Computed values

Compound & Space group & Case & Functional & Remark & Result \\
\hline
Ti5C4N & R-3m & P substituting for N, 1 in 4 & SevenNet-0 (machine-learned potential) & - & substitution energy 2.5 eV \\
BaTiAs2O8 & P-3 & N substituting for O (4-fold site), 1 in 24 & LC-ωPBE & - & net spin magnetic moment per cell 1 Bohr magnetons; largest on-site spin moment 0.588 Bohr magnetons \\
RbCO & Fmmm & - & HSE06 & - & mean atomic volume 19 Å^3/atom \\
Pb₃CdSeTe₃ & Amm2 & substitutional Al impurity at the Pb site (next to 2 Se and 4 Te), 1 in 12 & r2SCAN & - & lattice parameter a 4.370 Å; lattice parameter b 8.903 Å; unit-cell edge length c 13.06 Å; average bond length at the dopant site (6 nearest neighbors) 2.895 Å; relative variation of the volume per atom -1.531 % \\
MgSiPAs & I2₁2₁2₁ & - & HSE06 & - & CBM effective mass 0.33 m_0 \\
Ni2H & P-3m1 & neutral Ni vacancy, 27-atom cell & r2SCAN+rVV10 & - & density of states N(E) averaged over approximately E_F ± 0.4 eV 0.913 states/eV per atom; electron spin polarization in an energy window around E_F -58.25 %; largest on-site spin moment 0.558 Bohr magnetons \\
HfSeHBr & - & neutral Se vacancy in a sheet, 36-atom cell & r2SCAN & doubtful & EA 4.1 eV \\
ScBiFe2O6 & Amm2 & neutral Sc-on-Fe antisite, 30-atom cell & HSE06 & not the ground state & average outward relaxation of the first-neighbor shell around the defect 0.083 Å; largest displacement of a host atom 0.174 Å \\